{"compound": "amorphous InGaZnO4 cooled from the melt at 3 K/ps", "system": "O atom (of those within 4 Å) whose 1s level changes most at an O vacancy (charge 0)", "method": "HSE06 ΔSCF on r2SCAN geometries", "remark": "not checked against measurements; a learned potential made the glass; some sites may ionize in a larger cell; some sites include a lasting rearrangement of the glass", "core-level O 1s binding-energy shift (relative to its element's mean in the defect-free film, mean over 31 sites) [eV]": -0.07, "core-level O 1s binding-energy shift (relative to its element's mean in the defect-free film, lowest of 31 sites) [eV]": -0.81, "core-level O 1s binding-energy shift (relative to its element's mean in the defect-free film, highest of 31 sites) [eV]": 1.01, "scatter (1σ) of the core-level O 1s binding-energy shift (over 31 sites) [eV]": 0.46, "core-level O 1s binding-energy shift (relative to its element's mean in the defect-free film, mean over the 5 sites where it's bonded to 1 In and 2 Ga) [eV]": 0.09}
{"compound": "rutile TiO2", "system": "F dopant on an O site next to the O vacancy, charge +3, atom: O with 3 Ti at 1.76 to 2.03 Å, 2.8 Å from the defect", "method": "HSE06 ΔSCF on r2SCAN geometries", "remark": "such values missed their lab check", "core-level O 1s binding-energy shift (relative to the perfect crystal) [eV]": 0.69}
{"compound": "baddeleyite-type HfO2", "system": "C dopant on an O site next to a La dopant on a Hf site, charge -1, on the O site with 4 Hf at 2.14 to 2.25 Å, atom: O with 2 Hf at 1.98 to 2.08 Å and 1 La at 2.30 Å, 2.3 Å from the defect", "method": "r2SCAN ΔSCF", "remark": "such values missed their lab check", "core-level O 1s binding-energy shift (relative to the same site in the perfect crystal) [eV]": -0.72, "core-level O 1s binding-energy shift (relative to the mean over O's sites in the perfect crystal) [eV]": -0.96, "initial-state part of the O 1s shift (relative to the same site in the perfect crystal) [eV]": -0.67, "final-state (screening) part of the O 1s shift (relative to the same site in the perfect crystal) [eV]": -0.05}
{"compound": "HfO2 on Si(110) with an interfacial SiO2 layer", "system": "O atom (bonded to 2 Si at 1.63 to 1.64 Å with an angle of 136°; 5.8 Å from the defect's centre; 1.5 Å into the amorphous SiO2 from the SiO2/HfO2 interface nearest the channel's lower face) at interstitial H (charge +1; 0.2 Å into the amorphous SiO2 from the SiO2/HfO2 interface nearest the channel's lower face) in a stack", "method": "PBEsol ΔSCF on HSE06 geometries", "remark": "atoms' shifts narrowly missed their lab check; one small model of the interface", "core-level O 1s binding-energy shift (relative to the same atom without the defect) [eV]": 0.08, "initial-state part of the O 1s shift (relative to the same atom without the defect) [eV]": 0.10, "final-state (screening) part of the O 1s shift (relative to the same atom without the defect) [eV]": -0.02}
{"compound": "a-SiO2-coated a-InGaZnO4 (model structure 2)", "system": "O atom (bonded to 1 Ga at 1.93 Å, 1 Zn at 2.07 Å and 2 In at 2.14 to 2.31 Å; 3.2 Å from the defect's centre; 3.2 Å into the amorphous InGaZnO4 from the interface) at an O vacancy with added Cl (charge +1; 6.4 Å into the amorphous InGaZnO4 from the interface) in a stack", "method": "PBEsol ΔSCF on HSE06 geometries", "remark": "atoms' shifts narrowly missed their lab check; one small model of the interface; includes a wider rearrangement of the stack", "core-level O 1s binding-energy shift (relative to the same atom without the defect) [eV]": 1.04, "initial-state part of the O 1s shift (relative to the same atom without the defect) [eV]": 1.11, "final-state (screening) part of the O 1s shift (relative to the same atom without the defect) [eV]": -0.07}
{"compound": "Si(111) surface with each outermost Si atom capped by one Cl atom", "system": "O atom (in O2Ru; bonded to Ru, and to Si of the surface) of reacted RuO4 (split into ClO2Ru (with Cl from the slab, on Si) and 2 × O (on Si)), coverage 0.87 per nm²", "method": "r2SCAN ΔSCF on r2SCAN+rVV10 geometries", "remark": "not checked against measurements; other products may be lower; less sure, as electrons probably drifted into a level that the hole pulls down", "core-level O 1s binding-energy shift (relative to O bonded to Ru in gaseous RuO4) [eV]": -2.72, "final-state (screening) part of the O 1s shift (relative to O bonded to Ru in gaseous RuO4) [eV]": -1.36}
{"compound": "amorphous In-Ga-Zn oxide (In:Ga:Zn = 2:3:1)", "system": "O atom (of a hydroxyl; neighbours Ga at 2.10 Å (which has 6 O), In at 2.29 Å (6 O), Zn at 2.32 Å (5 O); H at 0.989 Å; 0.99 Å from the defect) at interstitial H (charge +1; as a hydroxyl; nearest metals Ga at 2.5 Å, Zn at 2.6 Å, Zn at 2.8 Å, In at 2.9 Å and In at 2.9 Å)", "method": "r2SCAN ΔSCF", "remark": "a learned potential made the glass; without the cell's charged background, about 0.2 eV higher per unit of positive charge", "core-level O 1s binding-energy shift (relative to its element's mean in the defect-free film) [eV]": 0.89}
{"compound": "amorphous ZrO2 on an amorphous Al2O3 substrate", "system": "O atom (bonded to 1 Al at 1.77 Å and 2 Zr at 1.96 to 2.62 Å; 1.5 Å from the defect's centre; 0.3 Å into the amorphous ZrO2 from the interface) at an O vacancy (charge +2; 1.1 Å into the amorphous Al2O3 from the interface) in a stack", "method": "PBEsol ΔSCF on HSE06 geometries", "remark": "atoms' shifts narrowly missed their lab check; one small model of the interface", "core-level O 1s binding-energy shift (relative to the same atom without the defect) [eV]": 1.21, "initial-state part of the O 1s shift (relative to the same atom without the defect) [eV]": 0.87, "final-state (screening) part of the O 1s shift (relative to the same atom without the defect) [eV]": 0.34}